Q: What does MACE-MPA-0 (machine-learned potential) give for KLiMgO₂ (space group C2/m, No. 12)?
A: The lowest q = 0 optical phonon frequency ν_opt (minus sign if imaginary) is 47.46 1/cm.

Q: What does PET-OMat-S (machine-learned potential) give for LiScSSe (space group P3m1, No. 156)?
A: The lowest q = 0 optical phonon frequency ν_opt (minus sign if imaginary) is 120.5 1/cm.

Q: What does optPBE-vdW give for Rb2InLuS4 (space group P2/m)?
A: The lowest q = 0 optical phonon frequency ν_opt (minus sign if imaginary) is 57.19 1/cm.

Task: estimate the PET-OMAD-S (machine-learned potential) result for HfZrGe (space group P4/nmm, No. 129).
Answer: lowest q = 0 optical phonon frequency ν_opt (minus sign if imaginary) 88.27 1/cm

Q: What does GGA-PBEsol give for Zr₂Ag₂GaAl (space group P6̄m2, No. 187)?
A: The lowest q = 0 optical phonon frequency ν_opt (minus sign if imaginary) is 47.78 1/cm.

Q: What does rVV10 give for GeBi₄Te₇ (space group P3̄m1, No. 164) ((0001) plane strained biaxially by -3%, remaining dimensions unchanged)?
A: The lowest q = 0 optical phonon frequency ν_opt (minus sign if imaginary) is 19.91 1/cm.

Task: estimate the r2SCAN+D4 result for RbHS (rubidium hydrogen sulfide) (space group P2₁/m, No. 11).
Answer: lowest q = 0 optical phonon frequency ν_opt (minus sign if imaginary) 35.85 1/cm, average high-frequency dielectric constant 2.672 and orientationally averaged refractive index in the long-wavelength limit 1.635

Task: estimate the r²SCAN result for Ga2Al2PAs3 (space group Fmm2) (-1.5% biaxial strain in the (001) plane).
Answer: lowest q = 0 optical phonon frequency ν_opt (minus sign if imaginary) 95.69 1/cm, average high-frequency dielectric constant 9.256 and orientationally averaged refractive index in the long-wavelength limit 3.042

Task: estimate the r2SCAN+D3(BJ) result for BiSc3S2Te4 (space group R3m).
Answer: lowest q = 0 optical phonon frequency ν_opt (minus sign if imaginary) 17.60 1/cm

Task: estimate the r²SCAN result for Rb₂SCl₆ (space group Fm3̄m, No. 225).
Answer: lowest q = 0 optical phonon frequency ν_opt (minus sign if imaginary) 54.15 1/cm, average high-frequency dielectric constant 3.452, orientationally averaged refractive index in the long-wavelength limit 1.858 and Δn (n_e − n_o) 0.000

Q: What does GGA-PBEsol give for SrHfPdAs₂ (space group I4̄m2, No. 119) (lattice parameters set to SrHfNiAs₂ values)?
A: The lowest q = 0 optical phonon frequency ν_opt (minus sign if imaginary) is 80.68 1/cm.

Task: estimate the SevenNet-0 (machine-learned potential) result for B20 PtAl (space group P2₁3, No. 198) (sheared by +1.5% between the [110] and [001] axes).
Answer: lowest q = 0 optical phonon frequency ν_opt (minus sign if imaginary) 65.31 1/cm

Task: estimate the PET-OMAD-S+D3(BJ) (machine-learned potential) result for WMoS₄ (space group P6̄m2, No. 187) (under uniaxial strain of -3% in the [112̄0] direction, other dimensions fixed).
Answer: lowest q = 0 optical phonon frequency ν_opt (minus sign if imaginary) 35.61 1/cm

Task: estimate the r2SCAN+D3(BJ) result for Mg₂GeO₄ (magnesium orthogermanate) (space group Cmc2₁, No. 36) (external pressure of 5 GPa).
Answer: lowest q = 0 optical phonon frequency ν_opt (minus sign if imaginary) 76.21 1/cm, average high-frequency dielectric constant 3.354 and orientationally averaged refractive index in the long-wavelength limit 1.831
As measured, Mg2GeO4 (spinel, Fd-3m) at ambient pressure has a refractive index of 1.768 (at 589 nm).

Task: estimate the HSE result for Pd₃Se₂ (space group R32, No. 155) (external pressure of 5 GPa).
Answer: lowest q = 0 optical phonon frequency ν_opt (minus sign if imaginary) 122.6 1/cm

Task: estimate the CHGNet 0.3.0 (machine-learned potential) result for L21 MnCo₂Al (biaxially strained by +1.2% in the (111) plane).
Answer: lowest q = 0 optical phonon frequency ν_opt (minus sign if imaginary) 159.8 1/cm

Task: estimate the MACE-MPA-0 (machine-learned potential) result for Mg6NbV2Pb3 (space group C2/m) (on the lattice of Mg6Ti2NbPb3).
Answer: lowest q = 0 optical phonon frequency ν_opt (minus sign if imaginary) 45.49 1/cm

Task: estimate the HSE result for SrLaCo₂N₂ (space group P4̄m2, No. 115) (lattice parameters set to SrLaRh₂N₂ values).
Answer: lowest q = 0 optical phonon frequency ν_opt (minus sign if imaginary) 96.04 1/cm

Task: estimate the HSE result for MgIn₃O (space group Pm3̄m, No. 221) (lattice parameters set to MgY₃O values).
Answer: lowest q = 0 optical phonon frequency ν_opt (minus sign if imaginary) -161.0 1/cm

Q: What does GGA-PBEsol give for Hf₂CSe (space group R3m, No. 160)?
A: The lowest q = 0 optical phonon frequency ν_opt (minus sign if imaginary) is 138.8 1/cm, the phonon contribution to the basal-plane electrical resistivity at 300 K is 21.47 μΩ cm, the ρ_c (phonon-limited, 300 K) is 32.58 μΩ cm, the λ_ep is 0.124 and the electron mean free path λ (300 K) is 21.14 nm.

Q: What does GGA-PBEsol give for Sr₃VPO₈ (space group R3m, No. 160) (external pressure of 2.5 GPa)?
A: The lowest q = 0 optical phonon frequency ν_opt (minus sign if imaginary) is -65.32 1/cm.

Q: What does rVV10 give for Ga₂AlTe₃ (space group C2/m, No. 12) (uniaxial [010] strain of -1.2%)?
A: The lowest q = 0 optical phonon frequency ν_opt (minus sign if imaginary) is 39.65 1/cm.

Task: estimate the r²SCAN result for MnFe₂Al₃ (space group P4/mmm, No. 123) (external pressure of 12 GPa).
Answer: lowest q = 0 optical phonon frequency ν_opt (minus sign if imaginary) 184.8 1/cm

Task: estimate the r²SCAN result for YPd₂Sn (space group Fm3̄m, No. 225) (remark: doubtful: differences from other cells or methods may come from unequal k-meshes, smearings or other settings).
Answer: lowest q = 0 optical phonon frequency ν_opt (minus sign if imaginary) 60.22 1/cm